Computed values

Formula	Symmetry	Case	Functional	Remark	Result
orthorhombic Pt₃AlCu₂Ti₄	Amm2	-	r²SCAN	-	density of states within about 0.4 eV of the Fermi level 0.893 states/eV per atom
tetragonal Pd₅TiSb	P4/mmm	-	r2SCAN+D3(BJ)	-	density of states within about 0.4 eV of the Fermi level 0.605 states/eV per atom
orthorhombic ordered RuCl₂.₅I₀.₅	Amm2	neutral V_Ru, 32-atom cell	HSE06+D3(BJ)	-	density of states within about 0.4 eV of the Fermi level 0.420 states/eV per atom
orthorhombic InBi (indium bismuthide)	Cmce	-	WC	-	density of states within about 0.4 eV of the Fermi level 0.572 states/eV per atom
trigonal ordered PtS₀.₅Se₁.₅	P3m1	neutral Sᵢ, 24-atom cell	optB88-vdW	doubtful: the average over energy may be far from the value at the Fermi level itself, and can even change the other way	density of states within about 0.4 eV of the Fermi level 0.193 states/eV per atom
Sn3Ge5	Cm	-	vdW-DF3-opt2	-	density of states within about 0.4 eV of the Fermi level 0.102 states/eV per atom
orthorhombic Pt₃Fe₅	Cmmm	-	r²SCAN	-	density of states within about 0.4 eV of the Fermi level 0.659 states/eV per atom; spin polarisation near the Fermi level -59.79 %; largest spin moment on one atom 3.204 μB
cubic Ni₄RhSc	F4̄3m	Pt_Ni, 1 in 16	r²SCAN	-	density of states within about 0.4 eV of the Fermi level 1.148 states/eV per atom; spin polarisation near the Fermi level -56.87 %; net spin moment of the cell 10.69 μB; largest spin moment on one atom 0.654 μB
TaB2	P-3m1	Cu substituting for Ta, 1 in 18	r2SCAN+SOC	-	density of states within about 0.4 eV of the Fermi level 0.277 states/eV per atom
La4Pt3Au	Pmm2	neutral La vacancy (next to 2 Au and 5 Pt), 32-atom cell	HSE06	-	density of states within about 0.4 eV of the Fermi level 0.633 states/eV per atom
Ti3AlC	Pm-3m	-	r²SCAN	-	density of states within about 0.4 eV of the Fermi level 0.637 states/eV per atom
tetragonal Zn₄AgCa₂Ge₃	P4̄m2	neutral V_Ge (5-fold site), 30-atom cell	r2SCAN+D3(BJ)-ATM	-	density of states within about 0.4 eV of the Fermi level 0.236 states/eV per atom